Simulation summary

(10$\bar{2}$) Zr$_{4}$Cu$_{2}$In$_{5}$ surface [#10] by r²SCAN -> surface formation energy 1.29 J/m^2